* Al5O3N3(010) slab in Pmm2, top layer AlN, then AlN and O, from the bulk band edges: hybrid DFT (HSE06) ionization potential (IP) 6.84 eV